First-principles data

* [Zn(C₂H₄O₇P₂)(H₂O)₃]2- (solvent: water), distorted trigonal bipyramidal, singlet, ligand bound by 2 phosphoryl O, protonated at alcohol O; ligand, in any protonation state: 1-hydroxyethane-1,1-diphosphonate: B3LYP-D4/C-PCM with no outer waters maximum harmonic frequency ω_max 3826 cm⁻¹
* In-O bond breaking by H₃PO₄(aq) in In₂O₃ modeled as an In(OH)₂(H₂O)-OIn(OH)₂(H₂O) cluster, 3 further explicit waters, etchant at 1 mol/L, a path on which the metal first binds the new group: r2SCAN-D4/SMD//B3LYP-D4 (remark: this method missed its lab check; the metal has fewer neighbors than in many solids, so may react far more easily than its film; the metal may hold too few waters; ωB97M-V's barriers on metals are below measured ones; forms with a further bridge, which can be much lower, were left out) Gibbs free energy of activation ΔG‡ at 25 °C for the greatest climb from the reactants or any previously reached minimum 31.7 kJ mol⁻¹, base-10 logarithm of the per-bond Eyring rate in s⁻¹ at 25 °C and an etchant concentration of 1 mol L⁻¹ 7.2
* a-Ta₂O₅ slab with 4.7 surface OH per nm², bis(ethylcyclopentadienyl)ruthenium adsorbed on a full inhibitor layer of butylphosphonic acid (bound by BuPO3H2 + OH* → PC4H10O3* + H2O; 4.7 per nm²), 1.27 nm² cell: transition-state theory on r2SCAN+rVV10 (remark: not checked against measurements; one patch of a glass that a learned potential made; the slab has a lower form; with estimated vibrations) Arrhenius E_des for intact molecular desorption at 250 °C 0.61 eV, log10 of the attempt frequency for molecular desorption in s⁻¹ at 250 °C 18.2, lg(k_des/s⁻¹), molecular desorption, T = 150 °C 10.9, lg(k_des/s⁻¹), molecular desorption, T = 250 °C 12.3
* aqueous [Ga(C₃H₇NO₂)(OH)(H₂O)₄]²⁺ ion, octahedral, singlet, ligand bound by 1 carboxyl O, protonated at amine N; ligand, in any protonation state: β-alaninate: B3LYP-D4/C-PCM with no outer waters Ga–O_carboxyl bond distance 1.962 Å, gallium–hydroxide bond length 1.880 Å, length of the shortest Ga–OH₂ bond 2.033 Å, longest Ga–water bond distance 2.059 Å
* strained Ge(001)-2x1:H (−3.0% in-plane, negative for compression), reaction H* + H* → H2(g) (recombinative desorption; both atoms leave one Ge atom) with both atoms from the first of two neighbouring top atoms that aren't dimerised (GeH-H and GeH-H), 2.41 nm² cell: RPBE//r2SCAN+rVV10 (remark: not checked against measurements) reaction energy to the separated products 0.35 eV, energy of reaction to the adsorbed products (desorption not included) 0.82 eV
* amorphous Si₃N₄ with 4.3×10¹⁴ cm⁻² NH₂ and 4.3×10¹⁴ cm⁻² NH, reaction [C2H3O2]* + WCl5 → Cl* + [C2H3O2]WCl4 at a full inhibitor layer of acetic acid (bound by AcOH + NH2* → C2H3O2* + NH3; 4.3 per nm²), less one molecule per cell,, 1.16 nm² cell: r2SCAN+rVV10 (remark: one patch of a glass that a learned potential made; the slab has a lower form) Bader partial charge on the reacting Si atom in the transition-state structure 3.00 e, Bader partial charge on the reacting O atom in the transition-state structure -1.20 e, Bader partial charge on the reacting W atom in the transition-state structure 2.40 e, Bader partial charge on the reacting Cl atom in the transition-state structure -0.53 e
* amorphous SiO₂ with free OH (rearranged, 0.7 HF adsorbed per nm²), reaction HF(g) → HF(surface, split or whole), 1.45 nm² cell: rev-vdW-DF2//r2SCAN+rVV10 (remark: not checked against measurements; a rebuilt layer, which a real surface needn't reach; its edge-sharing tetrahedra may be unusually reactive; one patch of a glass that a learned potential made) average reaction energy from zero to this coverage -2.14 eV
* monoclinic HfO2 in P21/c, Ti on Hf's site, in its lowest form at each charge: DD-r2SCAN (remark: the supercell may bias an open shell's anisotropy; not checked against measurements) rate of change of the formation energy with equibiaxial tensile strain in (001), charge -1, Fermi level at the top of the valence band 15 meV/%, formation energy change per unit tensile strain under [100] uniaxial stress, q = -1, E_F at the valence band maximum -40 meV/%
* one zinc atom on an unsupported 1H-MoSe₂ monolayer with two neighbouring columns of selenium removed: HSE06+rVV10 on r2SCAN+rVV10 geometries (remark: the same calculation in r2SCAN+rVV10 missed its lab check) adsorption energy at the most stable site, relative to the isolated atom (positive = bound) 1.91 eV, penetration transition-state energy vs. free atom -1.61 eV, lowest-energy-site energy with respect to an adatom on the pristine monolayer -1.68 eV, energy difference between the penetration transition state and an adatom on the pristine sheet, positive if the transition state is higher -1.38 eV
* wurtzite-type AlN(0001) capacitor with Al-terminated CoAl(001) electrodes at zero bias, 8 cation planes thick, CsCl-type CoAl strained to fit the film, abrupt single-domain model, at the interface that the polarization points away from: r2SCAN+rVV10 (remark: not checked against measurements) interfacial N–Al contact density (N in the film, Al in the electrode) 12.0 per nm², minimum distance between N in the film and Al in the electrode 1.93 Å, mean interfacial bond length between film N and electrode Al 2.02 Å, Al(film)–Al(electrode) contacts per unit interface area 6.9 per nm², shortest Al(film)–Al(electrode) distance 2.83 Å, average aluminum–aluminum contact distance between the film and the electrode 2.84 Å
* clean Si-Co-Si trilayer-terminated CoSi₂(111), C atom (bonded to 3 H and N; one of 3 alike) of intact adsorbed NMe3, coverage 0.91 per nm²: r2SCAN on r2SCAN+rVV10 geometries atoms-in-molecules (AIM) charge on C in the ground state 0.25 e, final-state partial charge on C from Bader analysis, including the charge of the core hole -0.83 e, screening electrons gained by the adsorbate with the core hole (Bader count, which overstates charge transfer) 0.31
* gas-phase dissociative ionization e⁻ + LaCl2(NEtMe) → LaCl2 + NEtMe⁺ (rearranged) + 2 e⁻: ωB97M-V//ωB97X-D3(BJ) (remark: not checked against measurements) thermodynamic threshold (T = 0 K) 9.03 eV
* α-Al2O3 in R-3c, N migration by the vacancy mechanism, path: the lowest for long-range travel, on O's site, paired with a vacancy of O, charge -1: DD-r2SCAN (remark: a rival form or path lies close; not checked against measurements) ΔV_m (> 0 if the migration barrier rises under compression) 4.9 Å³, strain derivative of the migration barrier for biaxial strain in the (001) plane (tensile positive) -195 meV/%, lowest (signed) strain coefficient of the migration energy among orientations, under uniaxial tension along [100] -89 meV/%, max. dE_m/dε over orientations (uniaxial stress ∥ [100], tensile ε > 0) -54 meV/%
* cubic diamond (carbon), Si at a substitutional site neighboring N at a substitutional site, charge -1, atom: N with 2 C at 1.38 Å and 1 Si at 1.62 Å, part of the defect: PBEsol ΔSCF on r2SCAN geometries (remark: such values missed their lab check) ΔE_B(N 1s) relative to N_C (q = +1) -6.45 eV
* the gas-phase reaction SiMe3(NEt2) → SiMe3 + NEt2: PBE0-D3(BJ) Si-N internuclear distance to the outgoing ligand in the undissociated reactant 1.729 Å, overall Wiberg-Mayer bond order between the leaving ligand and the rest of the complex 0.85, k_rel (relaxed force constant) of the bond undergoing dissociation 401 N/m, net charge on the dissociating ligand in the undissociated reactant from Bader analysis -0.79 e, vertical bond dissociation energy, electronic energy only 400 kJ mol⁻¹
* hydrogen interstitial impurity at the (111) twin interface in MnP-type NiSi, most stable site, one solute atom per 1.14 nm²: r2SCAN distance from the H solute to the nearest Ni atom 1.65 Å, net Bader charge of the H solute -0.19 e, Voronoi cell volume of the H solute 9.3 Å³
* dissociative electron capture by gaseous RuOBr₄ to give RuBr₄ + O⁻: CCSD(T)//ωB97X-D3(BJ) (remark: not checked against measurements; some of this molecule's thresholds have a large triples correction) thermodynamic threshold (T = 0 K) 2.14 eV
* gas-phase reaction AsMe2(OH) → AsMe2 + OH: a collision-limit estimate on PBE0-D3(BJ) (remark: not checked against measurements) log₁₀ of the upper-bound high-pressure-limit rate coefficient in s⁻¹ at 200 °C -19.8, log₁₀ of the upper-bound high-pressure-limit rate coefficient in s⁻¹ at 300 °C -13.3, log₁₀ of the upper-bound high-pressure-limit rate coefficient in s⁻¹ at 400 °C -8.7
* a-In–Ga–Zn–O with cation ratio In:Ga:Zn = 4:1:1, O atom (neighbours Ga at 1.85 Å (which has 5 O), In at 2.07 Å (6 O), In at 2.17 Å (6 O)), defect-free, quenched sample 4, 1 eV broadening, energy scale calibrated to ZnO's measured peak: LAK with a full core hole on r2SCAN geometries (remark: such values missed their lab check; a learned potential made the glass) onset energy of the oxygen K-edge NEXAFS spectrum at the 0.25 Mb level 532.32 eV, center of mass of the O K-edge XAS spectrum between 528 and 548 eV 538.47 eV, energy of the 1st of 2 peaks in the oxygen K-edge X-ray absorption spectrum 534.0 eV, E_peak (O K-edge XAS, 2nd of 2 peaks) 538.7 eV
* monoclinic ZrO₂ of space group P21/c doped with V at a 12.5% cation-site fraction and N at a 6.25% anion-site fraction, stress-free, one quasi-random Zr28V4O60N4 cell: r2SCAN (remark: not checked against measurements) shortest pseudocubic lattice parameter 5.132 Å, intermediate pseudocubic lattice parameter 5.153 Å, max(a_pc, b_pc, c_pc) 5.375 Å
* electron ionization of gaseous GeF(OH)₃ with neutral loss of GeF(OH)₂ to leave OH⁺ and 2 free electrons: CCSD(T)//ωB97X-D3(BJ) (remark: not checked against measurements) thermodynamic threshold (T = 0 K) 17.51 eV
* few-layer InSe (3 layers, stacking order AbbA-BccB-CaaC), sites lettered from the bottom, anions in capitals, doped by two symmetric gates, carriers at 300 K, atoms held fixed, steps are vacuum above minus below, each extrapolated to the plane midway between the outermost atoms: rev-vdW-DF2 with spin-orbit coupling (remark: the same calculation in r2SCAN+rVV10 missed its lab check) step in electrostatic potential with 3×10¹³ free holes per cm² -14.9 mV, step in electrostatic potential with 1×10¹³ free holes per cm² -15.7 mV, step in electrostatic potential with 0.3×10¹³ free holes per cm² -16.1 mV, built-in potential step without free carriers -16.3 mV, ΔV at n_e = 0.3×10¹³ cm⁻² -18.7 mV, ΔV at n_e = 1×10¹³ cm⁻² -22.6 mV
* Cl in place of one N atom 4.3 Å below the TiN(100) surface: r2SCAN+rVV10 on rescaled rev-vdW-DF2 geometries (remark: the same calculation in rev-vdW-DF2 missed its lab check on pure metals) substitution energy (Cl taken from gaseous HCl minus ½ H2, N returned to gaseous NH3 minus 3/2 H2) 4.68 eV
* the second transition state in the aqueous cleavage of the Si-N bond of Si(NH2)2(OH)-NHSiH3 (a cluster model of silicon nitride) by NH2OH (by its O), 3 further explicit waters, etchant at 1 mol/L, associative path; at this point: H transfer: ωB97M-V/SMD//B3LYP-D4 bond order (Wiberg) of the Si–N linkage to the departing fragment 0.74, partial charge on the central Si from IAO population analysis 1.73 e, IAO charge on the leaving N -1.18 e